Calculated properties

Crystal & Case & Theory & Remark & Δγ$_{GB}$ (specific resistance change from the clean GB) [fΩ m²] & Area-normalized resistance [fΩ m²] & Electron reflection coefficient R (mean) [%] & Landauer conductance per unit area [×10¹⁵ S/m²] \\
\hline
Sn at the (10-13)[1-210] symmetric tilt grain boundary in hcp Ru & substituting for Ru, 1.5 solute atoms per nm² & PBEsol + Landauer transport & the same calculation in r2SCAN missed its lab check on pure metals' clean boundaries; may not be converged & 0.122 & 0.442 & 43.6 & 0.9877 \\
Mg at the symmetric Σ5 (310)[001] tilt GB in W (bcc) & substituting for W, 6.3 solute atoms per nm² & PBEsol + Landauer transport & the same calculation in r2SCAN missed its lab check on pure metals' clean boundaries; the solute changed the boundary's structure; may not be converged & 1.26 & 2.28 & 68.5 & 0.2998 \\
fcc Ir Σ3(112)[1-10] symmetric tilt GB with N solute & interstitial, 1.38 solute atoms per nm² & r2SCAN + Landauer transport & this method missed its lab check on pure metals' clean boundaries; may not be converged & -0.064 & 0.511 & 50.5 & 0.9872 \\
Co at the Σ17 (410)[001] symmetric tilt grain boundary in fcc Cu & substituting for Cu, 3.79 solute atoms per nm² & PBEsol + Landauer transport & the same calculation in r2SCAN missed its lab check on pure metals' clean boundaries; the functionals differ widely on the added resistance; what a magnetic solute adds depends strongly on the functional; may not be converged & 0.265 & 0.393 & 30.9 & 0.7868 \\